Computed values

r2SCAN meta-GGA gives Au1 Ba6 In2 N1 (P2_1/c) a Ba 5p orbital occupancy per atom of 6.0, a DOS-weighted average of E − EF over occupied Ba 5p states of -14.16 eV, an Au 5d orbital occupancy per atom of 9.9, a DOS-weighted average of E − EF over occupied Au 5d states of -4.97 eV, an In 5s orbital occupancy per atom of 1.7 and a DOS-weighted average of E − EF over occupied In 5s states of -4.82 eV. r2SCAN meta-GGA gives CdPa4O10 (I4/m) an O 2p orbital occupancy per atom of 4.7 and a DOS-weighted average of E − EF over occupied O 2p states of -5.67 eV. r2SCAN+rVV10 predicts that Mo3 S4 Se2 (P-6m2) has a Mo 4d orbital occupancy per atom of 5.2, an occupied Mo 4d band center relative to the valence band maximum of -3.38 eV, a Se 4p orbital occupancy per atom of 4.2, an occupied Se 4p band center relative to the valence band maximum of -3.29 eV, a S 3p orbital occupancy per atom of 4.3 and an occupied S 3p band center relative to the valence band maximum of -3.93 eV. r2SCAN meta-GGA gives Ag2 H6 Na1 Rb3 (P-3m1) a Rb 4p orbital occupancy per atom of 6.0, an occupied Rb 4p band center relative to the valence band maximum of -10.84 eV, an Ag 4d orbital occupancy per atom of 9.9, an occupied Ag 4d band center relative to the valence band maximum of -3.26 eV, a H 1s orbital occupancy per atom of 1.5 and an occupied H 1s band center relative to the valence band maximum of -1.98 eV. r2SCAN+rVV10 gives Bi1 In1 Mg1 (Pnma) an In 5s orbital occupancy per atom of 1.7, a DOS-weighted average of E − EF over occupied In 5s states of -4.56 eV, an In 5p orbital occupancy per atom of 1.7, a Bi 6s orbital occupancy per atom of 1.8, a DOS-weighted average of E − EF over occupied Bi 6s states of -11.24 eV and a Bi 6p orbital occupancy per atom of 4.0. r2SCAN+rVV10 predicts that C12H25Cl3CuN4 (R3) has a N 2p orbital occupancy per atom of 3.2, an occupied N 2p band center relative to the valence band maximum of -5.54 eV, a H 1s orbital occupancy per atom of 0.7, an occupied H 1s band center relative to the valence band maximum of -5.74 eV, a Cu 3d orbital occupancy per atom of 9.4 and an occupied Cu 3d band center relative to the valence band maximum of -1.91 eV. r2SCAN+rVV10 gives Al1 Hg1 In1 Te4 (I-4) a Te 5s orbital occupancy per atom of 1.8, an occupied Te 5s band center relative to the valence band maximum of -10.80 eV, a Te 5p orbital occupancy per atom of 4.5 and an occupied Te 5p band center relative to the valence band maximum of -2.19 eV. r2SCAN+rVV10 predicts that Ba2Pt4Bi3Sb (P-4m2) has a Ba 5p orbital occupancy per atom of 6.0, a DOS-weighted average of E − EF over occupied Ba 5p states of -13.66 eV, a Pt 5d orbital occupancy per atom of 9.2, a DOS-weighted average of E − EF over occupied Pt 5d states of -3.17 eV, a Bi 6s orbital occupancy per atom of 1.8 and a DOS-weighted average of E − EF over occupied Bi 6s states of -11.34 eV. r2SCAN meta-GGA predicts that Cd1 O2 Zn1 (Cmc2_1) has a Cd 4d orbital occupancy per atom of 9.9, an occupied Cd 4d band center relative to the valence band maximum of -7.08 eV, a Zn 3d orbital occupancy per atom of 9.9, an occupied Zn 3d band center relative to the valence band maximum of -4.61 eV, an O 2p orbital occupancy per atom of 5.3 and an occupied O 2p band center relative to the valence band maximum of -2.60 eV. r2SCAN+rVV10 predicts that C6H4BrN3O4 (P2_1/c) has a C 2p orbital occupancy per atom of 2.5, an occupied C 2p band center relative to the valence band maximum of -5.31 eV, a H 1s orbital occupancy per atom of 0.5, an occupied H 1s band center relative to the valence band maximum of -6.87 eV, an O 2p orbital occupancy per atom of 4.4 and an occupied O 2p band center relative to the valence band maximum of -3.67 eV. r2SCAN+rVV10 predicts that C4H14F6N2O6P2U2 (P2_1/c) has a U 5f orbital occupancy per atom of 2.6, an occupied U 5f band center relative to the valence band maximum of -1.15 eV, a C 2p orbital occupancy per atom of 2.7, an occupied C 2p band center relative to the valence band maximum of -6.68 eV, a P 3p orbital occupancy per atom of 1.4 and an occupied P 3p band center relative to the valence band maximum of -7.46 eV. r2SCAN meta-GGA predicts that Au1 Fe1 La4 (C2/c) has an Au 5d orbital occupancy per atom of 9.5 and a DOS-weighted average of E − EF over occupied Au 5d states of -4.88 eV. r2SCAN meta-GGA predicts that Pd1 Sc1 Zn11 (C2/m) has a Sc 3d orbital occupancy per atom of 2.3, a DOS-weighted average of E − EF over occupied Sc 3d states of -1.51 eV, a Pd 4d orbital occupancy per atom of 9.6, a DOS-weighted average of E − EF over occupied Pd 4d states of -3.68 eV, a Zn 3d orbital occupancy per atom of 10 and a DOS-weighted average of E − EF over occupied Zn 3d states of -7.71 eV. r2SCAN+rVV10 gives CH8BN (Pnma) a C 2p orbital occupancy per atom of 3.2, an occupied C 2p band center relative to the valence band maximum of -3.88 eV, a H 1s orbital occupancy per atom of 0.8, an occupied H 1s band center relative to the valence band maximum of -3.40 eV, a B 2p orbital occupancy per atom of 2.5 and an occupied B 2p band center relative to the valence band maximum of -0.93 eV. r2SCAN meta-GGA predicts that La3CuAl4 (Pmmn) has an Al 3p orbital occupancy per atom of 2.2 and a DOS-weighted average of E − EF over occupied Al 3p states of -2.14 eV. r2SCAN+U predicts that Fe1 In2 O8 Pu1 (Cmmm) has a Pu 6d orbital occupancy per atom of 1.6, an occupied Pu 6d band center relative to the valence band maximum of -3.90 eV, a Pu 5f orbital occupancy per atom of 4.7, an occupied Pu 5f band center relative to the valence band maximum of -2.29 eV, an O 2p orbital occupancy per atom of 4.7 and an occupied O 2p band center relative to the valence band maximum of -2.40 eV. r2SCAN meta-GGA predicts that Rb2AuGaH6 (Cm) has a Rb 4p orbital occupancy per atom of 6.0, an occupied Rb 4p band center relative to the valence band maximum of -9.90 eV, an Au 5d orbital occupancy per atom of 9.7, an occupied Au 5d band center relative to the valence band maximum of -1.52 eV, a Ga 4s orbital occupancy per atom of 0.9 and an occupied Ga 4s band center relative to the valence band maximum of -6.07 eV. r2SCAN+rVV10 gives Ce1 K1 S4 V1 (P2_1/m) a K 3p orbital occupancy per atom of 6.0, a DOS-weighted average of E − EF over occupied K 3p states of -14.19 eV, a Ce 5d orbital occupancy per atom of 1.8, a Ce 4f orbital occupancy per atom of 1.2, a DOS-weighted average of E − EF over occupied Ce 4f states of -0.53 eV and a V 3d orbital occupancy per atom of 3.7. r2SCAN meta-GGA predicts that Fe1 Ga1 Pt1 Ti1 (F-43m) has a Ga 4s orbital occupancy per atom of 1.2, a DOS-weighted average of E − EF over occupied Ga 4s states of -7.69 eV, a Ga 4p orbital occupancy per atom of 2.7 and a DOS-weighted average of E − EF over occupied Ga 4p states of -3.84 eV. r2SCAN meta-GGA gives Ge1 H1 U1 (Cmcm) a U 6d orbital occupancy per atom of 2.5, a DOS-weighted average of E − EF over occupied U 6d states of -3.66 eV, a U 5f orbital occupancy per atom of 3.1, a DOS-weighted average of E − EF over occupied U 5f states of -0.66 eV, a Ge 4s orbital occupancy per atom of 1.2 and a DOS-weighted average of E − EF over occupied Ge 4s states of -8.94 eV. r2SCAN meta-GGA gives Ba2Ir3AgSn4 (P-4m2) a Sn 5s orbital occupancy per atom of 1.5, a DOS-weighted average of E − EF over occupied Sn 5s states of -7.64 eV, a Sn 5p orbital occupancy per atom of 2.9 and a DOS-weighted average of E − EF over occupied Sn 5p states of -3.02 eV. r2SCAN+U predicts that Al1 Cs1 F6 V1 (Imma) has a Cs 5p orbital occupancy per atom of 6.0, an occupied Cs 5p band center relative to the valence band maximum of -9.55 eV, an Al 3p orbital occupancy per atom of 0.5, an occupied Al 3p band center relative to the valence band maximum of -8.73 eV, a V 3d orbital occupancy per atom of 3.4 and an occupied V 3d band center relative to the valence band maximum of -0.97 eV. r2SCAN+rVV10 predicts that Cl8 Rb1 Tl2 U1 (P2/m) has a Rb 4p orbital occupancy per atom of 6.0, an occupied Rb 4p band center relative to the valence band maximum of -9.37 eV, a Tl 6s orbital occupancy per atom of 1.9, an occupied Tl 6s band center relative to the valence band maximum of -3.09 eV, a Tl 6p orbital occupancy per atom of 0.7 and a U 6d orbital occupancy per atom of 2.4. r2SCAN meta-GGA gives Tl2Ba2AgO6 (C2/m) a Tl 6s orbital occupancy per atom of 1.0, a DOS-weighted average of E − EF over occupied Tl 6s states of -7.08 eV, a Tl 6p orbital occupancy per atom of 0.7, a DOS-weighted average of E − EF over occupied Tl 6p states of -4.49 eV, an Ag 4d orbital occupancy per atom of 9.3 and a DOS-weighted average of E − EF over occupied Ag 4d states of -4.44 eV.